Calculations on gaseous MgH(NiPr2)⁻ (doublet, anion of: (diisopropylamido)hydridomagnesium) with ωB97X-D3(BJ) (remark: the ion is at best metastable) yield a Mg-H distance (center to ligand) of 1.789 Å, a Mg-N distance of 1.988 Å and a H-Mg-N angle of 115 degrees.
Calculations on the reaction Mo(HN(CH3)2)(N(CH3)2)3(NH2)* → Mo(N(CH3)2)3(NH2)* + HN(CH3)2* on Mo/N-terminated β-Mo2N(001) with r²SCAN+rVV10//rev-vdW-DF2 (remark: this method puts whole depositions too far uphill; may include the slab's own magnetism) yield a reaction energy (each species adsorbed separately) of -0.73 eV.
With HSE06, we obtain for an O vacancy near the interface of orthorhombic Hf0.5Zr0.5O2(100) on amorphous SiO2 (5.7 Å into the amorphous SiO2 from interface 1) (remark: one site in one model; shallow levels aren't counted; includes a wider rearrangement of the stack) a stable charge with the Fermi level at the VBM of orthorhombic Hf0.5Zr0.5O2 of 2 e and a stable charge with the Fermi level at the CBM of orthorhombic Hf0.5Zr0.5O2 of 0.00 e.
Calculations on an In atom (bonded to 5 O and 1 H; to 6 O without the defect; 2.21 Å from the defect) at an O vacancy holding one H (charge +1; as H on metal; the missing O was bonded to 4 In; nearest metals In at 2.2 Å, In at 2.4 Å, In at 2.6 Å, In at 2.7 Å and Ga at 2.9 Å) in amorphous In-Ga-O with In:Ga = 3:1 with r2SCAN (remark: such values missed their lab check, which had only other elements; a learned potential made the glass) yield a quadrupole coupling C_Q of ¹¹⁵In of -268 MHz and a field-gradient asymmetry η of 0.72.
With r²SCAN+rVV10, we obtain for atomic N adsorbed on zinc-blende ZnS(110), with one H2S for each top Zn, a third of them split into SH and H (coverage 0.82 per nm², reacted: NSH2 (with H2S from the surface, on Zn)) (remark: not checked against measurements; the surface is metastable, as it has a lower form; other products may be lower) a reactive adsorption energy from the gas (negative if exothermic) of -3.39 eV.
With PW6B95-D3(BJ)//ωB97X-D3(BJ), we obtain for the gas-phase proton-transfer reaction VCl₄ + HI → VCl₃I + HCl (remark: the same calculation in ωB97M-V missed its lab check on transition metals' reaction enthalpies) a reaction enthalpy at 298 K of -1.2 kJ/mol.
Calculations on the first transition state in the aqueous cleavage of the Si-O bond of Si(OH)3-OSi(CH3)3 (a cluster model of a silylated oxide or low-k film) by HF with H3O⁺ (3 further explicit waters, etchant at 1 mol/L, its parts already together, associative path; at this point: Si-F forms and 3 H transfers) with ωB97M-V/SMD//B3LYP-D4 yield a Si-O Wiberg bond order (bond to the leaving group) of 0.74, an intrinsic atomic orbital charge on the central Si of 1.91 e, an intrinsic atomic orbital charge on the leaving O of -1.00 e and a Si-F Wiberg bond order (forming bond) of 0.22.
With ωB97M-V/SMD//B3LYP-D4, we obtain for the scission of the Si-N bond of Si(OH)₂F-NHSiH₃ (a Si3N4 model cluster) by H₂F₃⁻ in aqueous solution (extra explicit waters: 3, etchant: 1 M, mechanism: associative, path: alternative to the lowest found) (remark: this method missed its lab check; ωB97M-V's Si-N barriers are far below those from measured etch rates) a Gibbs energy barrier at 25 °C (largest rise from the reactants or any minimum reached first) of 45.1 kJ/mol.
With HSE06, we obtain for a Hf atom (bonded to 5 O at 1.96 to 2.18 Å; 0.7 Å into the amorphous SiO2 from the SiO2/HfO2 interface nearest the channel's upper face) in a stack of Si(001)/SiO₂/HfO₂ stack (remark: one small model of the interface) an intrinsic-atomic-orbital (IAO) charge of Hf (ground state) of 1.69 e.
Calculations on the gas-phase reaction [YMe3]2 → 2 YMe3 with a collision-limit estimate on CCSD(T)//PBE0-D3(BJ) (remark: not checked against measurements) yield a log10 of an upper bound on the high-pressure rate constant in s⁻¹ (200 °C) of -5.8, a log10 of an upper bound on the high-pressure rate constant in s⁻¹ (300 °C) of -1.3 and a log10 of an upper bound on the high-pressure rate constant in s⁻¹ (400 °C) of 1.8.
Calculations on a free-standing (100) slab, 1.03 nm thick, of Ta₂Si (space group I4/mcm, No. 140) (10 atomic layers, Si-terminated on both sides, T = 300 K, transport along [010]) with PBEsol + non-self-consistent spin-orbit coupling on rescaled r²SCAN geometries (remark: not checked against measurements) yield a ballistic conductance per width of 3.34 G₀/nm, a ballistic conductance per cross-sectional area of 0.253 ×10¹⁵ S/m², a ratio to the bulk's ballistic conductance per area of 0.983 and a ratio to the bulk's conductivity (at the same constant relaxation time) of 0.776.
Calculations on a Si vacancy near the SiO₂/relaxed Si₀.₇₅Ge₀.₂₅(001) interface (1.2 Å into the Si0.75Ge0.25 from interface 1, at a site bonded to 1 Ge + 1 O + 2 Si) with TASK (remark: one site in one model; includes a wider rearrangement of the stack; its rebonding leaves an atom further out short of a bond; not converged with the cell's size; the same calculation in HSE06 missed its lab check) yield a transition level above valence band of Si0.75Ge0.25 (0/-1) of 0.51 eV and a transition level above valence band of Si0.75Ge0.25 (-1/-2) of 0.94 eV.